DFT results

Calculations on a (100) slab of LaRhSi3 (space group I4mm) (8.5 Å slab) with PBEsol yield a surface energy of 1.34 J m-2. Calculations on a (100) slab of TiNbSi2 (space group Immm) (7.1 Å slab) with PW91 yield an electronic DOS in a window of about ±0.2 eV centered on the Fermi energy of 0.694 states/eV per atom.